Simulation summary

Task: estimate the PBEsol result for Pd2PSb2I in P2_1, monoclinic.
Answer: E_form -0.28 eV/atom

Task: estimate the LDA result for TiZrN2 in P-6m2.
Answer: E_form -2.06 eV/atom

Task: estimate the SevenNet-l3i5 (machine-learned potential) result for HfZrTi2O8 in P-4m2, tetragonal.
Answer: E_form -3.10 eV/atom

Q: What does rev-vdW-DF2 give for B2NAs in P-6m2, hexagonal?
A: The E_form is 0.68 eV/atom.

Task: estimate the MACE-MPA-0 (machine-learned potential) result for InGaAlAs3 in P3m1.
Answer: E_form -0.33 eV/atom

Q: What does PBE give for HfVN2 in P-6m2, hexagonal?
A: The E_form is -1.22 eV/atom.

Task: estimate the MACE-MPA-0+D3(BJ) (machine-learned potential) result for Li2NbBiO6 in R3 (R3 order with 23% unlike pairs).
Answer: E_form -1.94 eV/atom

Q: What does PBEsol give for hexagonal WC?
A: The E_form is -0.24 eV/atom.
In the lab, WC (P-6m2) shows a formation enthalpy of -0.21 eV/atom (α, 298.15 K).